[DD-PBE0 on HSE06 geometries] wurtzite aluminum nitride, Y substitutional on Al paired with a N vacancy, charge -2, spin 1/2, about Cs symmetry, nucleus: N with 4 Al at 1.88 to 1.90 Å, 6.43 Å from the atom with the most spin, mean of 2 alike: isotropic ¹⁴N hyperfine coupling a = 1.88 MHz, axial ¹⁴N hyperfine coupling b (A∥ = a + 2b) = 0.17 MHz, quadrupole coupling eQVzz/h of ¹⁴N = -0.14 MHz, net spin on the atom (in its Voronoi cell) = 0.004 electrons